Computed values

When triclinic Ag3Cu3P2S8 (P1, No. 1) is calculated with DFT (r2SCAN), the largest shear thickness coupling k2 is 2.2 %, the largest clamped film e31f is 0.33 C/m² and the largest harvesting figure is 1.3 GPa. We ran r²SCAN+U and PBEsol+U on inverse spinel nickel gallium oxide (P4122, No. 91) and found that its largest shear thickness coupling k2 is 0.0 %, its largest clamped film e31f is 0.00 C/m² and its largest harvesting figure is 0 GPa. We ran r²SCAN+U and HSE06 on trigonal BaMnTeO6 (P312, No. 149) and found that its largest shear thickness coupling k2 is 2.0 %, its largest clamped film e31f is 0.49 C/m² and its largest harvesting figure is 2.3 GPa. When rhombohedral Li7TaO6 (lithium tantalum oxide) (R3, No. 146) is calculated with DFT (r2SCAN), the largest shear thickness coupling k2 is 6.8 %, the largest clamped film e31f is 0.81 C/m² and the largest harvesting figure is 6.3 GPa. When tetragonal HgZnS2 (mercury zinc sulfide) (P-4m2, No. 115) is calculated with DFT (r2SCAN), the largest shear thickness coupling k2 is 8.4 %, the largest clamped film e31f is 0.69 C/m² and the largest harvesting figure is 3.4 GPa. We ran r²SCAN and HSE06 on tetragonal strontium copper borate (I-42m, No. 121) and found that its largest shear thickness coupling k2 is 0.1 %, its largest clamped film e31f is 0.04 C/m² and its largest harvesting figure is 0.03 GPa. When ScSnMoO6 (P42nm) is calculated with PBEsol+U, the largest shear thickness coupling k2 is 0.2 %, the largest clamped film e31f is 0.41 C/m² and the largest harvesting figure is 0.6 GPa. When tetragonal Ca2Ga2SiO6(OH)2 (I-42m, No. 121) is calculated with DFT (r2SCAN), the largest shear thickness coupling k2 is 1.4 %, the largest clamped film e31f is 0.22 C/m² and the largest harvesting figure is 0.75 GPa. When trigonal CaMg2BiP (calcium magnesium bismuth phosphide) (P3m1, No. 156) is calculated with r²SCAN+rVV10 and r²SCAN, the largest shear thickness coupling k2 is 0.2 %, the largest clamped film e31f is 0.12 C/m² and the largest harvesting figure is 0.11 GPa. We ran r²SCAN and HSE06 on Y3BeCrS7 (P63) and found that its largest shear thickness coupling k2 is 1.6 %, its largest clamped film e31f is 0.49 C/m² and its largest harvesting figure is 1.8 GPa. When SrMnTeO6 (P312) is calculated with r²SCAN+U and HSE06, the largest shear thickness coupling k2 is 1.4 %, the largest clamped film e31f is 0.43 C/m² and the largest harvesting figure is 1.8 GPa. We ran DFT (r2SCAN) on monoclinic Y4Al4O11 (yttrium aluminum oxide) (Pm, No. 6) and found that its largest shear thickness coupling k2 is 0.7 %, its largest clamped film e31f is 0.56 C/m² and its largest harvesting figure is 1.8 GPa.